YbB2C (P42/mbc, no. 135) by DFT-r2SCAN => density of states at the Fermi level with spin-orbit coupling 0.70 per eV per atom
ScIn2CrS6 (R3, no. 146) by DFT-r2SCAN => 11 component of the elastic stiffness tensor in Voigt notation 145 GPa, 12 component of the elastic stiffness tensor in Voigt notation 67.4 GPa, 13 component of the elastic stiffness tensor in Voigt notation 59.6 GPa, 33 component of the elastic stiffness tensor in Voigt notation 128 GPa, 44 component of the elastic stiffness tensor in Voigt notation 41.5 GPa, 14 component of the elastic stiffness tensor in Voigt notation -3.4 GPa